DFT results

* apatite Ca5(PO4)3F: r²SCAN Froehlich coupling parameter of the electron polaron 3.12, electron polaron stabilization energy 183 meV, m*_pol (electron) 1.0 mₑ, mean polar LO phonon energy 56 meV
* wurtzite MgS (P63mc): r²SCAN static dielectric constant ε_0 6 [expt.: MgS (rock salt, Fm-3m): static permittivity = 11]
* Ag3CrO4F (P-43m), holes: HSE06 + spin-orbit coupling S (600 K, doping 1e+18 cm⁻³) 718 μV/K, S (600 K, doping 1e+19 cm⁻³) 520 μV/K, S (600 K, doping 1e+20 cm⁻³) 323 μV/K, S (600 K, doping 1e+21 cm⁻³) 142 μV/K
* MgZn2WO6 (R3), temp. 300 K: r²SCAN phononic part of the thermal conductivity for heat flow along the crystallographic a axis 2.7 W/m·K, κ_lat (b axis) 2.7 W/m·K, lattice thermal conductivity along the c axis 2.6 W/m·K
* AgInGeS4 (I-4): r2SCAN+rVV10 root-mean-square displacement of Ag along one axis at 298 K 0.169 Å, root-mean-square displacement of In along one axis at 298 K 0.122 Å, root-mean-square displacement of Ge along one axis at 298 K 0.113 Å, root-mean-square displacement of S along one axis at 298 K 0.128 Å
* HgZnSe2 (Cm), electrons: r2SCAN + spin-orbit coupling (remark: The undoped crystal's own electrons and holes change the coefficient by 10 μV/K or more up to 10¹⁸ per cm³ at 900 K, and the second set's often at heavier doping and lower temperature too. Those values hang on the gap, and on giving electrons and holes the same relaxation time. r2SCAN usually makes a gap too narrow. HSE06 gives these bands a gap of 0.84 eV) S (600 K, doping 1e+18 cm⁻³) -214 μV/K, S (600 K, doping 1e+19 cm⁻³) -90 μV/K
* MgSc2HfO6 (R3): r²SCAN (remark: signs depend on the cell's orientation) bare electronic contribution to r33 0.78 pm/V, bare electronic contribution to r11 -0.36 pm/V, bare electronic contribution to r22 -0.32 pm/V, bare electronic contribution to r13 -0.30 pm/V, bare electronic contribution to r51 -0.32 pm/V, bare electronic contribution to r41 0.00 pm/V
* BN (F-43m): r²SCAN 11 component of the elastic stiffness tensor in Voigt notation 824 GPa, 12 component of the elastic stiffness tensor in Voigt notation 177 GPa, 44 component of the elastic stiffness tensor in Voigt notation 468 GPa [expt.: C11 = 820 GPa (cubic, 298 K), C12 = 190 GPa (cubic (c-BN)), C44 = 480 GPa (cubic)]
* Sr3WO6 (R-3), temp. 600 K: r²SCAN frequency below which phonons contribute 50% of κ_L 46 cm^-1, frequency below which phonons contribute 90% of κ_L 114 cm^-1
* GaAlTe3 (Cc), electrons as charge carriers: HSE06 + spin-orbit coupling maximum S²σ/τ at room temperature 4.5 ×10¹⁰ W/(m K² s), maximum S²σ/τ at 600 K 17 ×10¹⁰ W/(m K² s), maximum S²σ/τ at 900 K 34 ×10¹⁰ W/(m K² s)
* Ag2AlTe3 (Cc): r2SCAN+rVV10 vib. free energy (50 K) 21 meV per atom, vib. free energy (100 K) 13 meV per atom, vib. free energy (200 K) -16 meV per atom, vib. free energy (298 K) -57 meV per atom, vib. free energy (600 K) -225 meV per atom, vib. free energy (1000 K) -508 meV per atom
* MgZr(SO4)3 (R3c): r²SCAN (remark: signs depend on the cell's orientation) ionic contribution to the clamped EO tensor element r13 -1.73 pm/V, ionic contribution to the clamped EO tensor element r22 -1.05 pm/V, ionic contribution to the clamped EO tensor element r33 0.74 pm/V, ionic contribution to the clamped EO tensor element r51 -0.11 pm/V